First-principles data

* Ag₂CdSiSe₂Te₂ (#5), Tl atom occupying a Cd lattice site, substituted fraction x = 1/4: hybrid DFT (HSE06) calculated gap between filled and empty levels 0.000 eV
* Sc₃RhCu₂ (#164): DFT (PBEsol) volume 16 Å³ per atom
* InAlBP₃(112̄0) surface (#156), 7.4 Å slab: rMS-RPBEl ionization potential 5.2 eV
* PdNi₄ (#12): DFT (LDA) density of states within about 0.2 eV of the Fermi level 1.709 states/eV per atom, spin polarisation near the Fermi level -79.90 %, largest spin moment on one atom 0.657 μB
* CuAu₅Sn₄, (110) slab, ca. 12 Å thick: DFT (PBEsol) work function 4.4 eV
* Ti₂W₂N₃ (#139), neutral Ti-site vacancy, 35-atom simulation cell, with respect to the elemental phases: hybrid DFT (HSE06) (remark: doubtful: it includes the strain energy of another functional's geometry) defect formation energy 2.9 eV
* BaAl2Ti2O8 (P-3), (10-11) surface, 4.1 Å film: HSEsol+SOC calculated smallest direct gap 5.575 eV
* 1T-NbSe₂, Y atom occupying a Nb lattice site, substituted fraction x = 1/9: r²SCAN+rVV10 lattice constant a 3.563 Å, lattice constant c 6.234 Å, mean distance from the doped site to its 6 nearest neighbours 2.755 Å, change in volume per atom 3.534 %
* SrScP (#129): PET-OMAD-S (machine-learned potential) lowest optical phonon at the zone centre (negative if imaginary) 66.45 cm⁻¹
* La3CrAlS7 (P63), neutral La interstitial, 24-atom cell: hybrid DFT (HSE06) (remark: doubtful: the moment doesn't fit the electron count, so bands are partly filled on this k-mesh) calculated widest gap near the Fermi level 0.579 eV, calculated gap between filled and empty levels 0.000 eV, net spin moment of the cell 8 μB, largest spin moment on one atom 4.004 μB
* Th3P4-type La₃Se₄: WC density of states within about 0.4 eV of the Fermi level 0.753 states/eV per atom
* Cd₇ZnSe₅Te₃ (#156): hybrid DFT (HSE06) calculated widest gap near the Fermi level 0.918 eV, calculated gap between filled and empty levels 0.918 eV
* Cs2TcBr6 (Fm-3m): mBEEF density of states within about 0.2 eV of the Fermi level 1.664 states/eV per atom
* BaCu2P2 (P4/nmm), neutral P vacancy (4-fold site), 30-atom cell: DFT (r2SCAN) (remark: doubtful: the average over energy may be far from the value at the Fermi level itself, and can even change the other way) density of states within about 0.4 eV of the Fermi level 0.350 states/eV per atom
* Cd₆HgTe₇ (#160), neutral antisite Te on the Cd sublattice (site 5 of 6), 42-atom simulation cell, with respect to the elemental phases: DFT (r2SCAN) defect formation energy 2.5 eV
* Mn2FeGe3 (Cmmm): SOGGA density of states within about 0.4 eV of the Fermi level 0.539 states/eV per atom, spin polarisation near the Fermi level -22.38 %, largest spin moment on one atom 2.030 μB
* Sc₂Co₂Si (#2), neutral Co-site vacancy, 30-atom simulation cell, with respect to the elemental phases: hybrid DFT (HSE06) (remark: doubtful: it includes the strain energy of another functional's geometry) defect formation energy 0.8 eV
* Zr₂PtGe(010) surface (#11), 3.9 Å slab: DFT (r2SCAN) mean distance to the nearest neighbour 2.638 Å, distance between the film's outermost nuclei 2.404 Å, shortest distance between two atoms 2.595 Å
* Ba₃Sr₃AgZn₂ (#157), Hg atom occupying a Zn lattice site, substituted fraction x = 1/6: DFT (PBEsol) density of states within about 0.4 eV of the Fermi level 1.179 states/eV per atom
* ScNi₈Au₃ (#160), neutral antisite Sc on the Au sublattice (next to 3 Au, 12 Ni and 1 Sc), 36-atom simulation cell, with respect to the elemental phases: DFT (PBEsol) defect formation energy -2.4 eV
* Hf₂NiC(001) surface (#63), 8.4 Å slab: hybrid DFT (HSE06) work function 3.6 eV
* BaPtAl₆ (#123), neutral Ba-site vacancy, 32 atoms/cell: DFT (r2SCAN) mean outward shift of the defect site's first shell of neighbours -0.048 Å, largest shift of a host atom 0.136 Å
* Au8InSn2 (C2/m), (001) surface, 19.3 Å film: optPBE-vdW (remark: doubtful: the cells may differ in a second way, such as a distortion that only some of them made, so their differences needn't come from the stated change) density of states within about 0.2 eV of the Fermi level 0.379 states/eV per atom
* Sr2TiTaO6 (Fm-3m), neutral O vacancy, 30-atom cell: BEEF-vdW density of states within about 0.4 eV of the Fermi level 0.300 states/eV per atom